Computed values

We ran r2SCAN meta-GGA on BiNa2SbO6 in Pnn2, no. 34 and found that its heat of formation is -1.51 eV atom⁻¹. When BSe in Cmc21 is calculated with r²SCAN+rVV10, the heat of formation is -0.24 eV atom⁻¹.